With PBEsol, we obtain for a Mg₂Cd₂HgS₅(112̄0) slab [#160] (4.1 Å slab) an electron affinity of 3.78 eV.

With PBE0@PBE, we obtain for a 2D sheet of In₄Se₃S (remark: doubtful) an electron affinity of 3.83 eV.

Calculations on a 2D sheet of InS [#194] (1L) with HSE06@PBE yield an electron affinity of 4.22 eV.

Calculations on a hexagonal La₂O₃(112̄0) slab (9.8 Å slab) with PBEsol yield an electron affinity of 1.17 eV. When La2O3 (P-3m1) is measured, the electron affinity is 1.9 eV.

Calculations on the (11-20) surface of Ti2Pt2GeSi [R3m] (4.2 Å film) with r2SCAN yield an electron affinity of 4.16 eV.

Calculations on an α-cristobalite GeO₂(001) slab [#92] (9.0 Å slab) with PBEsol yield an electron affinity of 5.90 eV.

With PW91, we obtain for a chalcopyrite MgSiN₂(110) slab [#122] (6.5 Å slab) an electron affinity of 2.93 eV.

With PBEsol, we obtain for a LiGaSe₂(112̄0) slab [#160] (4.1 Å slab) an electron affinity of 3.75 eV.